First-principles data

Formula; Space group; Case; Functional; Remark; Result; lab value
La3Au8Al3; P-1; neutral Au vacancy (site 1 of 4), 28-atom cell, from the pure elements; SOGGA; doubtful: it includes the strain energy of another functional's geometry; energy of formation 1.37 eV; -
Rh3IrP8; P1; -; DFT (r2SCAN); -; V/N 15.1 A^3/atom; -
Y2Ir3Ga; P63/mmc; -; DFT (r2SCAN); -; "cell parameter a 5.532 Å; unit-cell parameter c 8.069 Å"; -
AlGaPt2Zr2; P-6m2; neutral gallium on the zirconium site, 36-atom supercell, elemental reference states; DFT (LDA); doubtful: it includes the strain energy of another functional's geometry; energy of formation 1.52 eV; -
Rh6SrSiAs3; P-6m2; neutral arsenic self-interstitial, 33-atom supercell, elemental reference states; SevenNet-l3i5 (machine-learned potential); -; energy of formation 2.51 eV; -
Y2O2BrI; P4mm; -; DFT (LDA); -; calculated E_g^dir 3.520 eV; -
ScYSe2(11-20); R3m; thickness t = 7.6 Å; DFT (r2SCAN); -; work function Φ 3.16 eV; -
beta-InSe; -; isolated sheet, thickness of 2 layers; r²SCAN+D3(BJ); -; cleavage energy E_cl 0.25 J/m^2; -
ZnCu2RuY4; R-3m; iron replacing copper, site fraction 1/8; DFT (r2SCAN); -; density of states within about 0.4 eV of the Fermi energy 0.613 states/eV per atom; -
Heusler SnPd2Mn; -; -; DFT-PBEsol; -; total magnetic moment per atom 1.03 μB per atom; saturation moment per atom = 1.06 μB (L2_1)
Al2Ga2Rh3(0001); R-3m; thickness t = 6.7 Å; hybrid DFT (HSE06); -; work function Φ 4.46 eV; -
PuOCl(100); P4/nmm; thickness t = 9.8 Å; DFT-PBEsol; doubtful; "density of states within about 0.2 eV of the Fermi energy 2.001 states/eV per atom; spin polarization near E_F 100 %"; -
Ru3CoNi2Al6; Amm2; Pd substituting for Ru (next to 8 Al, 2 Co, 1 Ni and 3 Ru), 1 in 6; vdW-DF3-opt2; doubtful: it includes the strain energy of another functional's geometry; substitutional energy -0.45 eV; -
Sn2Ca(11-20); R-3m; thickness t = 4.4 Å; DFT-PBEsol; -; surface formation energy 0.71 J/m^2; -
Ge2BiInTe5; P3m1; aluminum replacing indium, site fraction 1/4; r²SCAN+rVV10; -; "cell parameter a 4.214 Å; unit-cell parameter c 17.55 Å; average distance from the dopant site to its 6 nearest neighbors 2.853 Å; per-atom volume change ΔV/V_0 -0.691 %"; -
Ga5NP3As; R3m; -; PET-OMAD-S+D3(BJ) (machine-learned potential); without LO-TO splitting; ω_max(Γ) 583 cm^-1; -
HgCdTe2; Pm; neutral mercury vacancy (site 2 of 3), supercell of 24 atoms; DFT (r2SCAN); -; "average outward relaxation of the first-neighbor shell around the defect -0.218 Å; maximum host-atom displacement 0.251 Å"; -
CaCsAt3; Cmcm; iodine replacing astatine (4-fold site), 16.7% I doping; r²SCAN0; -; "calculated largest eigenvalue gap in the neighborhood of the Fermi level 4.800 eV; calculated E_LUMO − E_HOMO 4.800 eV"; -
La4Ga3Sn; Pmm2; neutral Sn vacancy, 32-atom cell, from the pure elements; hybrid DFT (HSE06); doubtful: it includes the strain energy of another functional's geometry; energy of formation 3.19 eV; -
Cs2Li3I5; C2/m; (010) surface, 7.0 Å film; DFT (LDA); -; calculated electronic band gap 3.49 eV; -
Y8GeP3S4; R-3m; -; DFT-PBEsol; doubtful; density of states within about 0.4 eV of the Fermi energy 0.263 states/eV per atom; -
PrTeCl; P4/nmm; -; HSEsol; -; total magnetic moment per atom 0.67 μB per atom; -
post-titanite CaGe2O5; -; phosphorus replacing oxygen (site 4 of 4), site fraction 1/20; BEEF-vdW; -; "net μ_spin per cell 1 μ_B; highest spin magnetic moment among all atomic sites 0.364 μ_B"; -
Ba2As; Pnma; Si substituting for As, 1 in 8; DFT-PBEsol; -; density of states within about 0.4 eV of the Fermi energy 0.839 states/eV per atom; -